First-principles data

- Cu3In (I4/mmm): DFT (PBEsol) density of states within about 0.4 eV of the Fermi level 0.285 states/eV per atom
- SnInPt2Ba2Ge4 (P4mm, tetragonal), periodic 1/1 multilayer: DFT-LDA density of states within about 0.4 eV of the Fermi level 0.344 states/eV per atom
- Mn2AlGa (P4/mmm): DFT-LDA density of states within about 0.4 eV of the Fermi level 0.556 states/eV per atom, spin polarisation near the Fermi level -37.91 %, largest spin moment on one atom 2.565 μB
- Co3Ni3Cu2 intermetallic (Pmn21, orthorhombic), periodic 2/2 multilayer: r2SCAN meta-GGA density of states within about 0.4 eV of the Fermi level 0.861 states/eV per atom, spin polarisation near the Fermi level -66.72 %, largest spin moment on one atom 1.909 μB
- TiRh4ZnCdAl (P4mm), 2 + 2 superlattice: r2SCAN meta-GGA density of states within about 0.4 eV of the Fermi level 0.260 states/eV per atom
- SrNiCuSi (P63mc): HSE06 hybrid DFT density of states within about 0.4 eV of the Fermi level 0.341 states/eV per atom
- Ni2In3 (P-3m1): SG4 density of states within about 0.4 eV of the Fermi level 0.346 states/eV per atom
- Ga2Hf4BC (R3m, rhombohedral), periodic 1/1 multilayer: optB88-vdW density of states within about 0.4 eV of the Fermi level 0.553 states/eV per atom